First-principles data

At the optB86b-vdW level, Pd_Pt in BaPt2 (Fd-3m) (1 of 16 replaced) shows a density of states within about 0.4 eV of the Fermi level of 0.475 states/eV per atom.
According to HSE06, Cl_O in La3SnO (R-3m) (1 of 7 replaced) has a density of states within about 0.4 eV of the Fermi level of 0.761 states/eV per atom.
At the optB88-vdW level, Pt3CuAl2 (P4/mmm) shows a density of states within about 0.4 eV of the Fermi level of 0.316 states/eV per atom.
According to HSE06, Lu_Y (site 2 of 2) in SrY4Se5 (R-3m) (with 6.25% lutetium) has a density of states within about 0.4 eV of the Fermi level of 0.349 states/eV per atom.